Simulation summary

At the r2SCAN level, cleavage on the (100) plane of V (Im-3m) (cut between atomic planes 1.49 Å apart) shows a surface broken bond density Db of 67.5 per nm² and a longitudinal elastic constant normal to the plane of 275 GPa.